Simulation summary

| Compound | Symmetry | System | Functional | Result |
|---|---|---|---|---|
| Ag1 As1 Cl6 Cs1 | No. 5 | +0.5% uniaxial strain along [001] | DFT-r2SCAN | longest distance from Ag to its first shell of neighbours 2.497 Å |
| Ag1 H1 S1 | No. 39 | -1.5% biaxial strain in the (100) plane | HSE06+D3 | longest distance from Ag to its first shell of neighbours 2.367 Å; strain normal to the (100) plane 2.639 % |